Calculated properties

Crystal & Space group & System & Functional & Remark & Highest zone-center phonon [cm-1] \\
\hline
CaHgOS & P63mc & +0.8% biaxial strain in the (0001) plane & r2SCAN & without LO-TO splitting & 523 \\